compound	symmetry	system	theory	remark	result
Pt3SSe4Te	-	free-standing 2D crystal, uniaxial ε = +0.8% along the shortest lattice translation	DFT (PBEsol)	doubtful	electron affinity (EA) 4.59 eV
Ga2InN3	R3, #146	under biaxial strain of +2.4% in the (0001) plane	PBE0@PBE	-	theoretical min. direct gap 2.240 eV